Calculated properties

With PBEsol ΔSCF on r2SCAN+rVV10 geometries, we obtain for an F atom (bonded to Cl, and to Ti of the surface) of intact adsorbed ClF3 on hydroxylated (001) face of anatase-phase TiO<sub>2</sub> bearing 4.7 terminal OH groups per square nanometer (coverage 0.78 per nm²) (remark: its lab check passed, but had no case like this; the real surface's full reconstruction is left out; partly dissociated, with a bond stretched by over 18%; less sure, as electrons probably drifted into a level that the hole pulls down) an E<sub>B</sub>(F 1s) (adsorbate-free surface E<sub>vac</sub> = 0, calibrated to one experimental line) of 691.45 eV.

With PBEsol ΔSCF on r2SCAN+rVV10 geometries, we obtain for an F atom (bonded to Mo; F-Mo 1.83 Å; one of 2 alike) of intact adsorbed MoF6 on pristine wurtzite ZnO(10-10) (coverage 0.75 per nm²) (remark: its lab check passed, but had no case like this; at best metastable, as a reacted form is lower; a bond of the surface opens; less sure, as electrons probably drifted into a level that the hole pulls down) an E<sub>B</sub>(F 1s) (adsorbate-free surface E<sub>vac</sub> = 0, calibrated to one experimental line) of 690.07 eV.

Calculations on an added F atom (bonded to 1 Ge at 1.77 Å; 0.8 Å into the amorphous Al2O3 from the interface) at a Ge dangling bond (backed by three Ge) with added F (charge 0; 0.4 Å into the amorphous Al2O3 from the interface) in a stack of Al<sub>2</sub>O<sub>3</sub> layer on the (001) surface of germanium with HSE06 ΔSCF (remark: atoms' shifts narrowly missed their lab check; one small model of the interface; the defect has rebonded away from its first site) yield a F 1s peak position in binding energy (zero at the Ge VBM, one-point experimental calibration) of 683.43 eV.

With PBEsol ΔSCF on r2SCAN+rVV10 geometries, we obtain for an F atom (in FN; bonded to N, and to Mg of the surface) of reacted NF3 (split into FN (on Mg and O) and 2 × F (on Mg)) on clean (100) surface of MgO (coverage 0.71 per nm²) (remark: its lab check passed, but had no case like this; other products may be lower; less sure, as electrons probably drifted into a level that the hole pulls down) an E<sub>B</sub>(F 1s) (adsorbate-free surface E<sub>vac</sub> = 0, calibrated to one experimental line) of 689.47 eV.